Calculated properties

We ran EAM (force field) on Ta3Ni4 (I4/mmm) (-1.6% biaxial strain in the (110) plane) (remark: doubtful: it relaxed to a cell whose proportions differ from the given one's by over 8%) and found that its atomic volume is 13.2 Å³ per atom.